DFT results

We ran r2SCAN+rVV10 on Tl4Y7UCl28 (space group P1) and found that its heat of formation is -2.39 eV per atom.
When NaTl2Ba(BO3)3 (space group R3) is calculated with r²SCAN, the heat of formation is -2.08 eV per atom.
We ran r2SCAN+U on SrTi16V7O40 (space group P-1) and found that its heat of formation is -3.06 eV per atom.
We ran r²SCAN on Sc2CuIn (space group Fm-3m) and found that its heat of formation is -0.37 eV per atom.
When CaAu(BF4)F6 (space group R-3) is calculated with r2SCAN+rVV10, the heat of formation is -2.44 eV per atom.
We ran r2SCAN+rVV10 on NaLi2Ti4Ga5 (space group P4/nmm) and found that its heat of formation is -0.41 eV per atom.
When Hf2GaC (space group P63/mmc) is calculated with GGA-PBEsol, the heat of formation is -0.81 eV per atom.
We ran r2SCAN+rVV10 on KBaMg3As3 (space group P4/nmm) and found that its heat of formation is -1.01 eV per atom.
We ran r²SCAN on Co5Ga4Ge (space group R-3m) and found that its heat of formation is -0.14 eV per atom.
We ran r²SCAN on K2Hf2SnO7 (space group Pnma) and found that its heat of formation is -2.83 eV per atom.
We ran r²SCAN on La2Pd2O7 (space group Fd-3m) and found that its heat of formation is -2.03 eV per atom.
When Cs2UO4 (space group Cmmm) is calculated with r2SCAN+rVV10, the heat of formation is -2.85 eV per atom. As measured, Cs2UO4 (I4/mmm) has a formation enthalpy of -1927.1 kJ/mol (powder, 298.15 K, from sulphate cycle, solution calorimetry).
We ran r²SCAN on KSrSc6Au8Ge8 (space group P31m) and found that its heat of formation is -0.71 eV per atom.
We ran r2SCAN+rVV10 on ordered Mg0.25Hg0.25Zn0.5Te (space group I-42m) and found that its heat of formation is -0.55 eV per atom.
When Ag2Te (space group P212121) is calculated with r2SCAN+rVV10, the heat of formation is -0.07 eV per atom. Experimentally, Ag2Te (orthorhombic) has a formation enthalpy of -36 kJ/mol (298 K).
When MnCr2O8 (space group P-3) is calculated with r2SCAN+U+rVV10, the heat of formation is -1.54 eV per atom.
We ran r²SCAN on Cu2HgGeTe2S2 (space group Fmm2) and found that its heat of formation is -0.21 eV per atom.
We ran r2SCAN+rVV10 on PdTiF8 (space group C2) and found that its heat of formation is -2.51 eV per atom.
When Ta4Ag3Al4C2 (space group R3m) is calculated with r²SCAN, the heat of formation is -0.37 eV per atom.
When NbSe2 (space group P-62c) is calculated with r2SCAN+rVV10, the heat of formation is -0.99 eV per atom.
We ran r²SCAN on Zr3O3N2 (space group Cmc21) and found that its heat of formation is -2.92 eV per atom.
We ran r²SCAN on FeWN2 (space group P63mc) and found that its heat of formation is -0.39 eV per atom.
When Sr4La12Ni16Sn29Sb3 (space group Cmm2) is calculated with GGA-PBEsol, the heat of formation is -0.66 eV per atom.
We ran r²SCAN on Hf3(BO3)4 (space group I-43d) and found that its heat of formation is -2.94 eV per atom.